First-principles data

crystal	space group	system	theory	remark	result
cubic In2O3	-	complex formed by a Sn substitutional on In and a Zn substitutional on In, charge 0, on the In site with 6 O at 2.13 to 2.23 Å and the In site with 6 O at 2.18 Å, atom: Sn with 6 O at 2.05 to 2.11 Å, part of the defect	r2SCAN meta-GGA	-	ground-state partial charge on tin from Bader analysis 2.50 e
IrAl	Pm-3m, No. 221	Sn substitutional on Ir	r2SCAN meta-GGA	-	QTAIM atomic charge q(Sn) -0.29 e; local magnetic moment on Sn 0 μB; trace of the relaxation volume tensor 10.6 Å3; nearest Sn–Al separation 2.71 Å; nearest Sn–Ir separation 2.97 Å
single Sn interstitial in amorphous SiO2 containing one OH group for every six Si atoms	-	total charge 0, sample mean over the set of cells	r2SCAN meta-GGA	the glass is a bond-switching model	Sn Bader charge, initial configuration of migration 1.30 e; net magnetic moment (spin) before the hop 0.0 μB; closest-atom distance from Sn at the starting site for migration 1.87 Å; E_strain of the glass (initial state of migration) 6.07 eV